First-principles data

| formula | symmetry | case | method | result |
|---|---|---|---|---|
| AgAuNiSn | P3m1 | at 10 GPa | rSCAN | DOS near E_F (about ±0.2 eV) 0.354 states/eV per atom |
| Cu6BiSn | #187 | - | SevenNet-l3i5 (machine-learned potential) | formation energy per atom 0.1 eV per atom |